LAK on r2SCAN geometries predicts that a Ga atom (neighbours O at 1.78, 1.86, 1.89 and 1.95 Å; nearest metal Zn at 3.11 Å; 4.55 Å from the defect) at an O vacancy (charge +1; the missing O was bonded to 3 Ga; nearest metals Ga at 1.5 Å, Ga at 1.7 Å, Ga at 3.0 Å, Ga at 3.2 Å and Ga at 3.6 Å) in amorphous gallium-zinc oxide (5:1 Ga:Zn) (remark: not checked against measurements; a learned potential made the glass; the isotropic part lacks core polarization; this form is never the stable one in HSE06) has an A_iso(⁶⁹Ga) of 23.7 MHz, a principal ⁶⁹Ga hyperfine coupling constant of smallest magnitude of 21.5 MHz, a ⁶⁹Ga hyperfine principal value (intermediate in magnitude) of 21.6 MHz and a ⁶⁹Ga HFC tensor principal value of greatest magnitude of 27.9 MHz.